crystal & system & theory & remark & result \\
\hline
alpha-cristobalite SiO$_{2}$ (101) surface carrying 4.9 × 10¹⁴ single silanols/cm² & band of the Hf-N stretch of N bonded to two C and Hf (mixed with the rock of CH3 bonded to N; one mode per cell) at the reacting site before the step O-Hf(C5H5)(NMe2)2* → O-HfH(C5H5)(NMe2)* + MeN=CH2 (earlier: HfCp(NMe2)3 binds at O-H and loses NMe2 as HNMe2), 1.6 nm² cell & PBEsol & not checked against measurements & IR intensity per cell with the field normal to the surface 0.6 km/mol \\
H/Si(001)-(2×1) (fully covered apart from the reacting sites) & band of the symmetric Si-H stretch of SiH3 bonded to Ge (one mode per cell) at the reacting site after the step SiH3CH3(g) → SiH3* + CH3* (at the two atoms of one dimer (bare Ge and bare Ge)), 2.4 nm² cell & PBEsol & not checked against measurements; the product may have lower forms; rough, from few k-points & integrated IR absorption intensity per cell, summed over both in-plane polarisations 22 km/mol \\